Relaxed structures from a DFT study of W on Au's site at the 1/2⟨110⟩ edge dislocation in Au (Fm-3m)

They can include metastable forms and reference structures, such as a clean host or a free molecule. Learned potentials proposed many of the starting structures, and made any amorphous part.

The defect in the dipole's cell (Au743W), relaxed in PBEsol with the first 502 atoms held:
744
Lattice="45.2454 0 0 0.075 28.1256 2.5003 0 0 10.0012" pbc="T T T"
Au 8.725 1.284 0.74
Au 23.876 1.319 0.722
Au 11.742 1.388 0.701
Au 14.77 1.437 0.68
Au 17.816 1.442 0.676
Au 20.855 1.407 0.688
Au 36.059 7.801 0.727
Au 38.954 7.782 0.73
Au 41.85 7.791 0.73
Au 44.748 7.834 0.726
Au 2.397 7.917 0.72
Au 30.279 7.947 0.721
Au 33.164 7.853 0.723
Au 5.265 8.04 0.729
Au 27.429 8.082 0.746
Au 2.692 1.002 0.824
Au 29.917 1.037 0.81
Au 5.706 1.143 0.784
Au 26.898 1.184 0.766
Au 8.085 8.195 0.786
Au 24.631 8.24 0.828
Au 44.934 0.892 0.854
Au 10.857 8.327 0.906
Au 21.872 8.342 0.965
Au 19.122 8.338 1.106
Au 13.607 8.359 1.054
Au 16.362 8.323 1.15
Au 13.216 3.692 1.431
Au 16.287 3.703 1.404
Au 19.368 3.695 1.414
Au 7.133 3.493 1.539
Au 25.469 3.533 1.517
Au 10.166 3.622 1.484
Au 22.427 3.647 1.46
Au 40.42 3.116 1.639
Au 1.121 3.234 1.616
Au 34.482 3.171 1.627
Au 43.388 3.154 1.634
Au 31.498 3.261 1.604
Au 4.117 3.352 1.584
Au 28.494 3.389 1.567
Au 0.866 10.234 1.57
Au 3.706 10.35 1.588
Au 29.002 10.393 1.602
Au 6.524 10.511 1.628
Au 26.188 10.561 1.65
Au 9.333 10.673 1.691
Au 23.378 10.706 1.72
Au 6.395 17.71 1.705
Au 9.23 17.838 1.727
Au 12.082 17.915 1.736
Au 14.941 17.947 1.742
Au 17.8 17.95 1.741
Au 20.657 17.926 1.733
Au 23.508 17.863 1.718
Au 12.148 10.764 1.77
Au 14.959 10.774 1.836
Au 17.758 10.766 1.849
Au 20.563 10.766 1.799
Au 14.734 5.961 2.128
Au 17.836 5.956 2.11
Au 11.62 5.932 2.216
Au 20.948 5.943 2.174
Au 27.104 5.74 2.337
Au 8.536 5.837 2.303
Au 24.056 5.868 2.272
Au 38.944 5.437 2.425
Au 33.065 5.519 2.405
Au 36.009 5.46 2.419
Au 41.877 5.451 2.424
Au 44.818 5.5 2.414
Au 2.53 5.586 2.391
Au 30.101 5.614 2.378
Au 5.511 5.705 2.356
Au 2.242 12.672 2.435
Au 22.379 27.209 2.439
Au 13.37 27.258 2.431
Au 16.373 27.289 2.425
Au 19.377 27.273 2.427
Au 5.064 12.825 2.466
Au 27.656 12.873 2.475
Au 7.881 12.995 2.504
Au 24.837 13.035 2.514
Au 10.707 13.117 2.546
Au 4.35 26.916 2.527
Au 28.402 26.956 2.511
Au 7.366 27.061 2.485
Au 25.385 27.099 2.469
Au 10.372 27.181 2.451
Au 22.01 13.134 2.558
Au 13.537 13.169 2.586
Au 16.361 13.175 2.608
Au 19.182 13.169 2.596
Au 4.832 20.02 2.564
Au 7.691 20.152 2.58
Au 10.581 20.245 2.574
Au 25.055 20.183 2.568
Au 13.479 20.298 2.568
Au 16.376 20.317 2.565
Au 19.271 20.307 2.564
Au 22.166 20.265 2.566
Au 10.233 1.343 3.22
Au 25.387 1.255 3.243
Au 13.253 1.419 3.188
Au 16.292 1.444 3.176
Au 19.338 1.43 3.18
Au 22.366 1.37 3.203
Au 34.611 7.822 3.225
Au 37.507 7.788 3.229
Au 40.402 7.783 3.231
Au 43.299 7.808 3.229
Au 0.952 7.87 3.223
Au 31.719 7.895 3.221
Au 3.836 7.973 3.221
Au 28.848 8.009 3.228
Au 6.682 8.115 3.25
Au 1.189 0.941 3.341
Au 4.198 1.07 3.305
Au 28.408 1.109 3.289
Au 7.216 1.216 3.263
Au 26.023 8.162 3.279
Au 9.475 8.27 3.34
Au 3.63 15.142 3.306
Au 6.448 15.313 3.343
Au 26.282 15.355 3.34
Au 23.248 8.304 3.393
Au 9.273 15.454 3.371
Au 12.109 15.536 3.394
Au 20.619 15.545 3.396
Au 23.454 15.48 3.37
Au 14.947 15.566 3.411
Au 17.783 15.567 3.412
Au 6.047 22.423 3.434
Au 9.021 22.534 3.402
Au 11.973 22.612 3.381
Au 20.78 22.63 3.375
Au 23.728 22.563 3.391
Au 14.911 22.654 3.371
Au 17.844 22.66 3.369
Au 12.233 8.358 3.48
Au 20.498 8.352 3.541
Au 14.983 8.34 3.616
Au 17.743 8.322 3.647
Au 14.748 3.701 3.913
Au 17.829 3.701 3.905
Au 20.9 3.68 3.934
Au 26.984 3.461 4.044
Au 8.648 3.562 4.013
Au 23.95 3.597 3.988
Au 11.689 3.666 3.956
Au 35.969 3.141 4.133
Au 38.937 3.113 4.139
Au 41.903 3.13 4.138
Au 32.992 3.211 4.118
Au 44.876 3.189 4.128
Au 2.616 3.289 4.102
Au 29.999 3.321 4.088
Au 5.622 3.421 4.063
Au 44.685 10.196 4.064
Au 2.288 10.285 4.078
Au 30.415 10.321 4.086
Au 5.117 10.426 4.105
Au 27.593 10.475 4.123
Au 7.929 10.596 4.157
Au 24.784 10.642 4.183
Au 10.74 10.73 4.23
Au 4.986 17.629 4.186
Au 7.81 17.78 4.218
Au 24.928 17.812 4.209
Au 10.655 17.883 4.233
Au 13.511 17.936 4.24
Au 19.228 17.942 4.238
Au 22.084 17.901 4.227
Au 16.371 17.952 4.243
Au 4.433 24.638 4.248
Au 7.445 24.777 4.207
Au 25.305 24.813 4.193
Au 10.434 24.886 4.177
Au 22.317 24.912 4.167
Au 13.409 24.956 4.161
Au 16.376 24.985 4.156
Au 19.343 24.97 4.157
Au 21.971 10.748 4.261
Au 13.555 10.776 4.307
Au 19.159 10.769 4.331
Au 16.359 10.767 4.351
Au 16.286 5.958 4.608
Au 19.389 5.955 4.633
Au 22.508 5.913 4.725
Au 13.179 5.955 4.667
Au 7.017 5.772 4.833
Au 25.588 5.808 4.809
Au 10.07 5.893 4.764
Au 37.477 5.444 4.924
Au 40.41 5.44 4.926
Au 1.049 5.539 4.904
Au 34.539 5.485 4.914
Au 43.346 5.471 4.921
Au 4.016 5.642 4.875
Au 31.586 5.562 4.893
Au 28.608 5.674 4.86
Au 11.871 27.226 4.939
Au 20.878 27.247 4.931
Au 14.871 27.28 4.927
Au 17.875 27.287 4.926
Au 3.654 12.743 4.95
Au 6.472 12.912 4.985
Au 26.247 12.959 4.994
Au 9.293 13.065 5.025
Au 23.424 13.094 5.036
Au 2.84 26.845 5.049
Au 5.859 26.99 5.006
Au 26.892 27.03 4.989
Au 8.871 27.126 4.967
Au 23.88 27.16 4.952
Au 12.122 13.151 5.067
Au 14.95 13.175 5.101
Au 17.771 13.173 5.106
Au 20.595 13.158 5.079
Au 6.256 20.09 5.077
Au 9.134 20.204 5.078
Au 23.612 20.23 5.068
Au 12.03 20.277 5.071
Au 14.928 20.312 5.066
Au 17.823 20.316 5.064
Au 20.719 20.291 5.065
Au 8.725 1.284 5.741
Au 23.876 1.319 5.722
Au 11.742 1.388 5.702
Au 14.77 1.437 5.68
Au 17.816 1.442 5.676
Au 20.855 1.407 5.689
Au 36.059 7.801 5.728
Au 38.954 7.782 5.73
Au 41.85 7.791 5.731
Au 44.748 7.834 5.727
Au 2.397 7.917 5.721
Au 30.279 7.947 5.722
Au 33.164 7.853 5.723
Au 5.265 8.04 5.729
Au 27.429 8.082 5.746
Au 2.692 1.002 5.825
Au 29.917 1.037 5.81
Au 5.706 1.143 5.785
Au 26.898 1.184 5.767
Au 8.085 8.195 5.787
Au 24.631 8.24 5.829
Au 5.039 15.228 5.826
Au 44.934 0.892 5.855
Au 10.857 8.327 5.907
Au 7.859 15.39 5.858
Au 24.869 15.425 5.856
Au 10.69 15.503 5.884
Au 22.037 15.52 5.884
Au 13.528 15.556 5.904
Au 16.365 15.569 5.914
Au 19.2 15.56 5.907
Au 7.538 22.482 5.917
Au 25.21 22.516 5.904
Au 10.499 22.578 5.89
Au 13.443 22.638 5.875
Au 19.311 22.649 5.871
Au 22.252 22.601 5.881
Au 16.378 22.661 5.87
Au 21.872 8.342 5.966
Au 4.548 22.358 5.955
Au 19.122 8.338 6.106
Au 13.607 8.359 6.054
Au 16.362 8.323 6.15
Au 13.216 3.692 6.431
Au 16.287 3.703 6.404
Au 19.368 3.695 6.415
Au 7.133 3.493 6.54
Au 25.469 3.533 6.517
Au 10.166 3.622 6.485
Au 22.427 3.648 6.46
Au 40.42 3.116 6.64
Au 1.121 3.234 6.617
Au 34.482 3.171 6.628
Au 43.388 3.154 6.635
Au 31.498 3.261 6.605
Au 4.117 3.352 6.585
Au 28.494 3.389 6.568
Au 0.866 10.234 6.57
Au 3.706 10.35 6.589
Au 29.002 10.393 6.602
Au 6.524 10.511 6.628
Au 26.188 10.561 6.65
Au 9.333 10.673 6.692
Au 23.378 10.706 6.721
Au 6.395 17.71 6.705
Au 9.23 17.838 6.727
Au 12.082 17.915 6.737
Au 14.941 17.947 6.742
Au 17.8 17.95 6.742
Au 20.657 17.926 6.733
Au 23.508 17.863 6.719
Au 5.942 24.71 6.727
Au 26.807 24.749 6.711
Au 8.942 24.836 6.69
Au 11.923 24.926 6.667
Au 20.829 24.947 6.661
Au 23.809 24.867 6.678
Au 14.893 24.976 6.658
Au 17.859 24.983 6.656
Au 12.148 10.764 6.77
Au 14.959 10.774 6.837
Au 17.758 10.766 6.85
Au 20.563 10.766 6.8
Au 2.92 24.567 6.774
Au 14.734 5.961 7.129
Au 17.836 5.956 7.11
Au 11.62 5.933 7.217
Au 20.948 5.943 7.175
Au 27.104 5.74 7.338
Au 8.536 5.837 7.304
Au 24.056 5.868 7.272
Au 38.944 5.437 7.426
Au 33.065 5.519 7.405
Au 36.009 5.46 7.42
Au 41.877 5.451 7.425
Au 44.818 5.5 7.414
Au 2.53 5.586 7.392
Au 30.101 5.614 7.378
Au 5.511 5.705 7.356
Au 2.242 12.672 7.436
Au 22.379 27.209 7.44
Au 13.37 27.258 7.432
Au 16.373 27.289 7.426
Au 19.377 27.273 7.427
Au 5.064 12.825 7.467
Au 27.656 12.873 7.475
Au 7.881 12.995 7.505
Au 24.837 13.035 7.515
Au 10.707 13.117 7.547
Au 4.35 26.916 7.527
Au 28.402 26.956 7.511
Au 7.366 27.061 7.486
Au 25.385 27.099 7.47
Au 10.372 27.181 7.452
Au 22.01 13.134 7.559
Au 13.537 13.169 7.587
Au 16.361 13.175 7.608
Au 19.182 13.169 7.597
Au 4.832 20.02 7.564
Au 7.691 20.152 7.581
Au 10.581 20.245 7.575
Au 25.055 20.183 7.569
Au 13.479 20.298 7.568
Au 16.376 20.317 7.565
Au 19.271 20.307 7.565
Au 22.166 20.265 7.567
Au 10.233 1.343 8.22
Au 25.387 1.255 8.244
Au 13.253 1.419 8.188
Au 16.292 1.444 8.177
Au 19.338 1.43 8.18
Au 22.366 1.37 8.203
Au 34.611 7.822 8.226
Au 37.507 7.788 8.23
Au 40.402 7.783 8.231
Au 43.299 7.808 8.229
Au 0.952 7.87 8.224
Au 31.719 7.895 8.221
Au 3.836 7.973 8.222
Au 28.848 8.009 8.229
Au 1.189 0.941 8.341
Au 4.198 1.07 8.306
Au 28.408 1.109 8.289
Au 7.216 1.216 8.263
Au 6.682 8.115 8.25
Au 26.023 8.162 8.279
Au 9.475 8.27 8.34
Au 3.63 15.142 8.307
Au 6.448 15.313 8.344
Au 26.282 15.355 8.34
Au 23.248 8.304 8.393
Au 9.273 15.454 8.372
Au 12.109 15.536 8.395
Au 20.619 15.545 8.397
Au 23.454 15.48 8.37
Au 14.947 15.566 8.411
Au 17.783 15.567 8.413
Au 6.047 22.423 8.435
Au 9.021 22.534 8.402
Au 11.973 22.612 8.381
Au 20.78 22.63 8.375
Au 23.728 22.563 8.391
Au 14.911 22.654 8.372
Au 17.844 22.66 8.37
Au 12.233 8.358 8.481
Au 20.498 8.352 8.541
Au 14.983 8.34 8.616
Au 17.743 8.322 8.647
Au 14.749 3.701 8.913
Au 17.829 3.701 8.905
Au 20.9 3.68 8.934
Au 26.984 3.461 9.044
Au 8.648 3.562 9.013
Au 23.95 3.597 8.989
Au 11.689 3.666 8.957
Au 35.969 3.141 9.134
Au 38.937 3.113 9.139
Au 41.903 3.13 9.139
Au 32.992 3.211 9.118
Au 44.876 3.189 9.128
Au 2.616 3.289 9.102
Au 29.999 3.321 9.088
Au 5.622 3.421 9.064
Au 44.685 10.196 9.065
Au 2.288 10.285 9.078
Au 30.415 10.321 9.087
Au 5.117 10.426 9.106
Au 27.593 10.475 9.123
Au 7.928 10.596 9.157
Au 24.784 10.642 9.183
Au 10.74 10.73 9.23
Au 4.986 17.629 9.186
Au 7.81 17.78 9.219
Au 24.928 17.812 9.209
Au 10.655 17.883 9.233
Au 13.511 17.936 9.24
Au 19.228 17.942 9.238
Au 22.084 17.901 9.227
Au 16.371 17.952 9.243
Au 4.433 24.638 9.249
Au 7.445 24.777 9.207
Au 25.305 24.813 9.193
Au 10.434 24.886 9.177
Au 22.317 24.912 9.168
Au 13.409 24.956 9.161
Au 16.376 24.985 9.156
Au 19.343 24.97 9.158
Au 21.971 10.748 9.261
Au 13.555 10.776 9.308
Au 19.159 10.769 9.332
Au 16.359 10.767 9.352
Au 16.286 5.958 9.609
Au 19.389 5.955 9.633
Au 22.508 5.913 9.726
Au 13.179 5.955 9.667
Au 7.017 5.772 9.833
Au 25.588 5.808 9.81
Au 10.07 5.893 9.765
Au 37.477 5.444 9.924
Au 40.41 5.44 9.926
Au 1.049 5.539 9.905
Au 34.539 5.485 9.914
Au 43.346 5.471 9.921
Au 4.016 5.642 9.875
Au 31.586 5.562 9.893
Au 28.608 5.674 9.86
Au 11.871 27.226 9.94
Au 20.878 27.247 9.932
Au 14.871 27.28 9.928
Au 17.875 27.287 9.926
Au 3.654 12.743 9.951
Au 6.472 12.912 9.985
Au 26.247 12.959 9.995
Au 9.293 13.065 10.026
Au 23.424 13.094 10.037
Au 2.84 26.845 10.049
Au 5.859 26.99 10.006
Au 26.892 27.03 9.989
Au 8.871 27.126 9.967
Au 23.88 27.16 9.953
Au 12.122 13.151 10.068
Au 14.95 13.175 10.101
Au 17.771 13.173 10.107
Au 20.595 13.158 10.08
Au 6.256 20.09 10.078
Au 9.134 20.204 10.079
Au 23.612 20.23 10.069
Au 12.03 20.277 10.071
Au 14.928 20.312 10.066
Au 17.823 20.316 10.065
Au 20.719 20.291 10.066
Au 5.039 15.228 10.826
Au 7.859 15.39 10.859
Au 24.869 15.425 10.856
Au 10.69 15.503 10.884
Au 22.037 15.52 10.884
Au 13.528 15.556 10.905
Au 16.365 15.569 10.915
Au 19.2 15.56 10.907
Au 7.538 22.482 10.917
Au 25.21 22.516 10.904
Au 10.499 22.578 10.89
Au 13.443 22.638 10.875
Au 19.311 22.649 10.872
Au 22.252 22.601 10.882
Au 16.378 22.661 10.87
Au 4.548 22.358 10.956
Au 5.941 24.71 11.727
Au 26.807 24.749 11.712
Au 8.942 24.836 11.691
Au 11.923 24.926 11.668
Au 20.829 24.947 11.661
Au 23.809 24.867 11.679
Au 14.893 24.976 11.658
Au 17.859 24.983 11.656
Au 2.92 24.567 11.774
Au 32.929 0.916 0.847
Au 35.932 0.833 0.864
Au 38.928 0.804 0.87
Au 41.936 0.828 0.874
Au 40.396 10.148 1.549
Au 37.539 10.156 1.547
Au 37.454 3.118 1.638
Au 34.684 10.188 1.557
Au 43.256 10.168 1.558
Au 31.834 10.261 1.574
Au 0.774 17.39 1.597
Au 31.964 17.426 1.588
Au 3.582 17.542 1.663
Au 29.158 17.585 1.652
Au 26.343 17.746 1.696
Au 38.997 19.786 2.127
Au 41.754 19.734 2.234
Au 36.254 19.752 2.191
Au 36.145 12.55 2.38
Au 38.977 12.532 2.371
Au 41.814 12.532 2.384
Au 33.307 12.597 2.408
Au 44.653 12.573 2.41
Au 30.477 12.71 2.439
Au 44.5 19.748 2.378
Au 33.498 19.772 2.359
Au 2.022 19.861 2.496
Au 30.733 19.903 2.489
Au 27.919 20.059 2.552
Au 37.479 26.643 2.614
Au 34.451 26.705 2.6
Au 40.529 26.654 2.632
Au 43.562 26.695 2.611
Au 1.333 26.783 2.57
Au 31.427 26.816 2.558
Au 34.752 14.949 3.212
Au 37.576 14.944 3.163
Au 40.394 14.916 3.184
Au 43.221 14.931 3.221
Au 31.428 0.97 3.329
Au 0.808 15.001 3.266
Au 31.923 15.035 3.26
Au 29.101 15.186 3.303
Au 37.43 0.814 3.375
Au 40.428 0.81 3.373
Au 34.433 0.871 3.358
Au 43.432 0.853 3.366
Au 26.699 22.46 3.419
Au 32.766 22.211 3.546
Au 3.037 22.289 3.48
Au 29.713 22.331 3.468
Au 35.866 22.137 3.624
Au 45.211 22.182 3.563
Au 39.027 22.131 3.7
Au 42.113 22.134 3.677
Au 36.191 17.334 3.947
Au 38.993 17.334 3.919
Au 38.967 10.147 4.047
Au 41.796 17.316 3.985
Au 33.377 17.372 4.049
Au 33.257 10.217 4.066
Au 36.111 10.165 4.052
Au 41.826 10.153 4.054
Au 44.611 17.343 4.058
Au 2.176 17.46 4.133
Au 30.564 17.5 4.122
Au 27.755 17.67 4.178
Au 28.317 24.679 4.233
Au 34.399 24.426 4.349
Au 1.404 24.504 4.303
Au 31.349 24.54 4.291
Au 37.456 24.385 4.382
Au 40.542 24.388 4.406
Au 43.609 24.419 4.368
Au 37.622 19.759 4.67
Au 40.374 19.756 4.691
Au 34.876 19.744 4.795
Au 43.122 19.729 4.806
Au 37.561 12.537 4.871
Au 40.395 12.528 4.876
Au 43.232 12.548 4.897
Au 0.826 12.614 4.922
Au 31.892 12.647 4.924
Au 34.726 12.566 4.893
Au 0.635 19.794 4.94
Au 32.122 19.828 4.93
Au 29.066 12.787 4.957
Au 3.419 19.941 5.041
Au 29.33 19.982 5.026
Au 29.916 26.884 5.036
Au 26.492 20.126 5.065
Au 38.995 26.647 5.123
Au 35.966 26.673 5.113
Au 42.039 26.666 5.123
Au 45.069 26.732 5.095
Au 32.946 26.752 5.08
Au 36.164 14.934 5.688
Au 38.984 14.921 5.672
Au 41.806 14.921 5.703
Au 33.337 14.984 5.739
Au 44.637 14.957 5.743
Au 32.929 0.913 5.847
Au 2.22 15.064 5.788
Au 30.511 15.103 5.782
Au 27.693 15.272 5.824
Au 35.931 0.838 5.869
Au 38.932 0.808 5.876
Au 41.932 0.823 5.871
Au 28.195 22.396 5.936
Au 1.518 22.228 6.011
Au 31.237 22.264 6
Au 37.424 22.138 6.136
Au 43.671 22.149 6.115
Au 34.359 22.165 6.117
Au 40.525 22.124 6.217
Au 37.59 17.317 6.412
Au 40.388 17.321 6.449
Au 34.785 17.34 6.502
Au 43.201 17.318 6.517
Au 37.454 3.119 6.64
Au 40.395 10.149 6.551
Au 34.685 10.188 6.559
Au 37.539 10.155 6.55
Au 43.257 10.168 6.558
Au 31.833 10.261 6.574
Au 0.77 17.392 6.599
Au 31.969 17.423 6.585
Au 3.58 17.544 6.662
Au 29.161 17.584 6.654
Au 26.344 17.747 6.695
Au 32.878 24.473 6.814
Au 45.134 24.451 6.836
Au 29.83 24.606 6.759
Au 35.933 24.399 6.891
Au 38.989 24.38 6.905
Au 42.071 24.39 6.881
Au 41.745 19.733 7.241
Au 38.973 19.76 7.202
Au 36.25 19.751 7.262
Au 38.977 12.538 7.373
Au 41.813 12.533 7.386
Au 33.308 12.599 7.409
Au 36.144 12.554 7.383
Au 44.651 12.575 7.41
Au 30.478 12.712 7.44
Au 44.497 19.747 7.373
Au 33.491 19.771 7.364
Au 2.018 19.863 7.501
Au 30.727 19.902 7.483
Au 27.918 20.058 7.554
Au 40.518 26.648 7.623
Au 34.455 26.707 7.6
Au 37.483 26.658 7.628
Au 43.554 26.688 7.608
Au 1.332 26.783 7.573
Au 31.431 26.811 7.555
Au 37.575 14.946 8.18
Au 40.387 14.938 8.187
Au 43.218 14.935 8.221
Au 34.757 14.968 8.216
Au 31.425 0.972 8.33
Au 0.805 15.002 8.266
Au 31.926 15.036 8.261
Au 29.103 15.186 8.304
Au 37.43 0.81 8.374
Au 40.437 0.812 8.378
Au 34.429 0.869 8.36
Au 43.434 0.854 8.365
Au 26.696 22.459 8.422
Au 32.766 22.207 8.529
Au 3.042 22.289 8.484
Au 29.694 22.328 8.459
Au 42.118 22.13 8.644
Au 45.237 22.177 8.556
Au 36.007 22.118 8.72
Au 38.925 22.094 8.732
Au 38.982 17.389 8.939
Au 38.967 10.151 9.048
Au 41.788 17.323 8.982
Au 33.379 17.376 9.048
Au 36.201 17.383 8.963
Au 33.258 10.218 9.066
Au 36.111 10.169 9.052
Au 41.826 10.154 9.054
Au 44.606 17.345 9.059
Au 2.175 17.46 9.132
Au 30.567 17.501 9.123
Au 27.755 17.67 9.177
Au 28.315 24.68 9.234
Au 34.406 24.412 9.331
Au 1.406 24.504 9.305
Au 31.346 24.536 9.281
Au 37.48 24.417 9.418
Au 40.534 24.37 9.38
Au 43.608 24.412 9.357
W 37.606 19.745 9.698
Au 40.35 19.786 9.684
Au 43.128 19.728 9.802
Au 34.879 19.766 9.789
Au 37.561 12.544 9.874
Au 40.393 12.533 9.875
Au 43.233 12.547 9.897
Au 0.826 12.614 9.922
Au 31.891 12.646 9.924
Au 34.727 12.571 9.893
Au 0.64 19.792 9.945
Au 32.105 19.828 9.928
Au 29.065 12.787 9.956
Au 3.426 19.94 10.04
Au 29.319 19.981 10.031
Au 29.917 26.883 10.033
Au 26.483 20.125 10.066
Au 35.953 26.672 10.117
Au 39.022 26.652 10.134
Au 42.043 26.661 10.119
Au 45.065 26.73 10.09
Au 32.94 26.75 10.077
Au 36.166 14.95 10.689
Au 38.983 14.936 10.673
Au 41.809 14.918 10.697
Au 33.334 14.98 10.735
Au 44.639 14.955 10.745
Au 2.22 15.064 10.786
Au 30.509 15.102 10.784
Au 27.692 15.272 10.823
Au 28.2 22.399 10.944
Au 1.508 22.229 11.022
Au 31.216 22.264 10.987
Au 43.678 22.147 11.102
Au 34.261 22.177 11.081
Au 37.482 22.092 11.194
Au 40.629 22.149 11.195
Au 37.599 17.381 11.401
Au 34.767 17.326 11.513
Au 40.414 17.306 11.463
Au 43.209 17.318 11.52
Au 32.864 24.485 11.816
Au 45.131 24.453 11.833
Au 29.83 24.609 11.759
Au 35.924 24.384 11.868
Au 39.015 24.379 11.907
Au 42.091 24.408 11.889
